First-principles data

Compound & Symmetry & System & Functional & Remark & Effective mass of electrons [m_e] \\
\hline
RuAgF6 & P-31c & at 5 GPa & HSE06 hybrid DFT & - & 3.30 \\
BTe3O3F15 & P63/m & - & r2SCAN meta-GGA & - & 1.16 \\
Al4SnGeTe2 & I-4 & +2.4% uniaxial strain along [110], other dimensions held & HSE06 hybrid DFT & - & 0.18 \\
C$_4$H$_8$N$_3$O$_4$P & P1, triclinic & - & rVV10 & doubtful & 4.73 \\
gamma-TeO2 & P212121 & - & DFT (PBEsol) & - & 0.61 \\
Sb4TeSe3Cl4 & P3m1 & -2.4% biaxial strain in the (0001) plane, other dimensions held & HSE06+D3 & - & 0.23 \\
C$_6$H$_{11}$AuCl$_2$S$_3$ & P2$_1$2$_1$2$_1$, orthorhombic & uniaxial [001] strain of -1% & BEEF-vdW & - & 2.59 \\
AgRb$_5$As$_2$ & R$\bar{3}$m, rhombohedral & - & r2SCAN meta-GGA & - & 0.21 \\